DFT results

Compound & System & Functional & Remark & Change in enthalpy on reaction, ΔH, at 298 K [eV] \\
\hline
MoCl4(g) + 2 CH3OH(g) → Mo(s) + 2 HCHO(g) + 4 HCl(g) & - & CCSD(T) with measured sublimation enthalpies & - & 1.29 \\
reaction Ru(cod)(CO)3(g) + 19/2 O2(g) → Ru(s) + 11 CO2(g) + 6 H2(g) & cod: 1,5-cyclooctadiene & CCSD(T) with measured sublimation enthalpies & - & -41.00 \\
reaction Rh(acac)3(g) + 3/2 Si2H6(g) → Rh(s) + 3 SiH3OC(CH3)(CHC(CH3)(O))(g) & acac: acetylacetonate & ωB97M(2) with measured sublimation enthalpies & the same calculation in ωB97M-V missed its lab check & -1.72 \\